DFT results

PBE predicts that Zn5SSe2Te2 (space group R3m) (+1.2% uniaxial strain along [11-20]) has an elastic strain energy of 0.671 meV atom⁻¹ and a uniaxial tensile stress (negative in compression) of 0.784 GPa. HSE06@PBE predicts that hafnium orthosilicate (space group F-43m) has a theoretical smallest direct gap of 6.411 eV.